{"formula": "zirconium", "case": "(0001)-cut slab, approximately 13 Å thick, with Ti on the outermost Zr sites", "xc": "GGA-PBE", "WF [eV]": 3.92}
{"formula": "NbMoS4", "sg": "C2/m", "xc": "PBE+D3(BJ)", "ΔHf [eV atom⁻¹]": -1.09}
{"formula": "(100)-oriented monoclinic Zn3Mg4O7 surface", "sg": "C2/m, #12", "case": "film 9.5 angstroms in thickness", "xc": "HSE06@PBE", "calculated minimum direct band gap [eV]": 4.181}
{"formula": "Pt3Pd3GeSi2", "sg": "Amm2", "xc": "PET-MAD-S 1.6 (machine-learned potential)", "ΔHf [eV atom⁻¹]": -0.59}
{"formula": "trigonal magnesium monosulfide", "sg": "P3m1, #156", "xc": "r²SCAN", "lattice parameter along the a axis [Å]": 4.009, "c-axis lattice parameter [Å]": 26.08}
{"formula": "chalcopyrite silver indium ditelluride", "case": "neutral missing Te atom (v_Te), 32-atom host supercell, chemical potentials taken from the elemental phases", "xc": "GGA-PBE", "ΔEf [eV]": 1.66}
{"formula": "(010)-oriented 2-manganese tetraphosphide surface", "sg": "P-1, #2", "case": "film 5.4 angstroms in thickness", "xc": "GGA-PBEsol", "remark": "doubtful", "mean nearest-neighbour distance [Å]": 2.189, "height difference between the highest and lowest nuclei in the film [Å]": 3.586, "shortest interatomic distance [Å]": 2.171}
{"formula": "Ta4WTiC6", "sg": "C2/m", "case": "(010) surface, 9.4 Å film", "xc": "GGA-PBE", "WF [eV]": 3.91}